First-principles data

Task: estimate the r²SCAN shifted to the HSE06 gap result for CsCuBrF$_{2}$ (space group Cmcm, #63).
Answer: calculated E$_{onset}$ − E$_{g}$ 0.02 eV, photon energy at which the direct absorption coefficient reaches 10 μm⁻¹ 3.06 eV, α$_{dir}$(589 nm) 0.00 per μm and ideal solar cell efficiency for a 0.5 μm thick absorber with direct absorption only 8.7 %

Task: estimate the r²SCAN result for NiPt2Te4 (space group C2/m).
Answer: Im ε$_{inter}$ at ħω = 3 eV 11 and Im ε$_{inter}$ at ħω = 5 eV 7.4

Q: What does r²SCAN give for Y$_{6}$Cu$_{11}$O$_{24}$ (space group P$\bar{1}$, #2)?
A: The bulk modulus is 156 GPa.

Q: What does r²SCAN shifted to the HSE06 gap give for GeSiON2 (space group P21)?
A: The refractive index n (λ → ∞) is 1.82, the ion-clamped dielectric constant is 3.30, the refractive index n (λ = 589 nm) is 1.84, the birefringence in the long-wavelength limit is 0.083, the double refraction for 589 nm light is 0.087 and the Abbe number V$_{d}$ is 51.